Calculated properties

* V3Au2 (I4/mmm), (110) surface, 8.6 Å film: LDA work function 4.7 eV